Task: estimate the r²SCAN result for Ga3Y2La3O12 [Ia-3d].
Answer: V/N 14.1 Å^3/atom

Q: What does r2SCAN+rVV10 give for InMgAsTe [Pmn2_1]?
A: The V/N is 30.5 Å^3/atom.

Q: What does GGA-PBEsol give for VTa3C4 [Pm-3m]?
A: The V/N is 10.5 Å^3/atom.

Task: estimate the r²SCAN result for TlPt3 [P6_3/mmc].
Answer: V/N 16.9 Å^3/atom